When monoclinic NdH2O2Cl (space group P21/m) is calculated with HSE06 hybrid DFT, the calculated VBM–CBM gap is 5.36 eV.
When a two-dimensional structure of orthorhombic PdF4 (space group Cmce) (3 layers thick) is calculated with PBEsol+DMFT, the calculated VBM–CBM gap is 0.86 eV.